DFT results

Substitutional Pd on the Ni site (11-fold site) in Ni2Ge (space group P6_3/mmc, hexagonal) (1 in 24) was studied in HSE, where its substitution energy equals 0.1 eV.